Computed values

Fe2Si8As3P5 [P1, no. 1] | HLE16 | onset of the high-absorption region (α ≥ 10/μm) 1.804 eV | reflectance at 589 nm 45.65 % | RI at 589 nm 4.934 | optical extinction coefficient at a wavelength of 589 nm 1.048 | RI at 193 nm 1.462 | optical extinction coefficient at a wavelength of 193 nm 2.989
Mg4TeSe3 [Pm-3m, no. 221] | r2SCAN | onset of the high-absorption region (α ≥ 10/μm) 3.804 eV | reflectance at 589 nm 21.10 % | RI at 589 nm 2.699 | optical extinction coefficient at a wavelength of 589 nm 0.005 | RI at 193 nm 2.284 | optical extinction coefficient at a wavelength of 193 nm 1.951
Ag3TeS3F [R3m, no. 160] | r2SCAN | onset of the high-absorption region (α ≥ 10/μm) 2.074 eV | reflectance at 589 nm 30.18 % | RI at 589 nm 3.334 | optical extinction coefficient at a wavelength of 589 nm 0.564 | RI at 193 nm 1.719 | optical extinction coefficient at a wavelength of 193 nm 1.005
pyrochlore Lu2Zr2O7 [Fd-3m, no. 227] | PBEsol | onset of the high-absorption region (α ≥ 10/μm) 4.391 eV | reflectance at 589 nm 15.70 % | RI at 589 nm 2.313 | optical extinction coefficient at a wavelength of 589 nm 0.000 | RI at 193 nm 2.734 | optical extinction coefficient at a wavelength of 193 nm 1.141
zirconium titanium platinum sulfide Zr2TiPtS8 [P2/m, no. 10] | PBEsol0 | onset of the high-absorption region (α ≥ 10/μm) 2.396 eV | reflectance at 589 nm 31.70 % | RI at 589 nm 3.576 | optical extinction coefficient at a wavelength of 589 nm 0.029 | RI at 193 nm 2.121 | optical extinction coefficient at a wavelength of 193 nm 1.591
Rh4P4SeS3 [R3, no. 146] | BEEF-vdW | onset of the high-absorption region (α ≥ 10/μm) 1.669 eV | reflectance at 589 nm 53.28 % | RI at 589 nm 5.398 | optical extinction coefficient at a wavelength of 589 nm 2.298 | RI at 193 nm 1.377 | optical extinction coefficient at a wavelength of 193 nm 2.002
cesium sodium copper oxide CsNa2CuO2 [Fmmm, no. 69] | HSE06 | onset of the high-absorption region (α ≥ 10/μm) 4.105 eV | reflectance at 589 nm 9.006 % | RI at 589 nm 1.857 | optical extinction coefficient at a wavelength of 589 nm 0.000 | RI at 193 nm 1.881 | optical extinction coefficient at a wavelength of 193 nm 1.094
zinc hafnium nitride ZnHfN2 [Fdd2, no. 43] | HSE06 | onset of the high-absorption region (α ≥ 10/μm) 4.611 eV | reflectance at 589 nm 17.12 % | RI at 589 nm 2.412 | optical extinction coefficient at a wavelength of 589 nm 0.000 | RI at 193 nm 2.724 | optical extinction coefficient at a wavelength of 193 nm 1.536
Cu2GeSe3 [Cmc21] | HLE16 | onset of the high-absorption region (α ≥ 10/μm) 1.071 eV | reflectance at 589 nm 30.18 % | RI at 589 nm 2.776 | optical extinction coefficient at a wavelength of 589 nm 1.283 | RI at 193 nm 2.161 | optical extinction coefficient at a wavelength of 193 nm 1.162
wurtzite BeSe [P63mc] | HSE06 | onset of the high-absorption region (α ≥ 10/μm) 5.594 eV | reflectance at 589 nm 17.20 % | RI at 589 nm 2.417 | optical extinction coefficient at a wavelength of 589 nm 0.000 | RI at 193 nm 4.304 | optical extinction coefficient at a wavelength of 193 nm 1.181
SnC6Si [I-4] | PBEsol | onset of the high-absorption region (α ≥ 10/μm) 3.450 eV | reflectance at 589 nm 28.00 % | RI at 589 nm 3.247 | optical extinction coefficient at a wavelength of 589 nm 0.050 | RI at 193 nm 3.203 | optical extinction coefficient at a wavelength of 193 nm 2.090
LiAg2VS3Se [Cm] | HSE06 | onset of the high-absorption region (α ≥ 10/μm) 2.676 eV | reflectance at 589 nm 19.75 % | RI at 589 nm 2.595 | optical extinction coefficient at a wavelength of 589 nm 0.104 | RI at 193 nm 1.572 | optical extinction coefficient at a wavelength of 193 nm 0.738